Calculated properties

## tungsten dioxydichloride (WO<sub>2</sub>Cl<sub>2</sub>) (Pmc2<sub>1</sub>)
r2SCAN+D4 results
D<sub>calc</sub>: 4.01 g/cc
lab value: WO2Cl2 (orthorhombic): density = 4.67 g/cm³ (298 K)

## Cs<sub>3</sub>CaCl<sub>5</sub> (I4/mcm)
r2SCAN results
atomic volume: 37 Å3/atom

## trigonal Li2PtCl6 (P-31m, trigonal), (0001) surface plane
HSE06, with the vacuum from r2SCAN+rVV10 results
HSE06 depth of the valence band maximum below the vacuum level: 8.52 eV
HSE06 electron affinity of the most stable surface: 5.07 eV

## doped AlP layer (d = 0.7 µm, N = 1·10¹⁵ cm⁻³)
PBEsol results
formation enthalpy from the binaries: 0.0 meV per atom

## KAg (R-3m)
r2SCAN+rVV10 results
atomic volume: 41 Å3/atom

## Ba<sub>2</sub>Pd<sub>2</sub>In (C2/c), compare: mixture
LDA results
LDA equilibrium volume: 25.86 Å3/atom
E<sub>form</sub> calculated within the LDA: -0.622 eV atom⁻¹

## (121)-oriented orthorhombic lanthanum indium oxide surface (Pnma)
r2SCAN+rVV10 results
VBM depth below vacuum: 6.0 eV

## CsVTeO<sub>5</sub> (P2<sub>1</sub>/c)
r2SCAN results
self-trapping energy of the electron polaron: 1.14 eV
depth of the electron polaron state below the conduction band minimum: 2.41 eV
V-site electron polaron level below the conduction band edge: 2.41 eV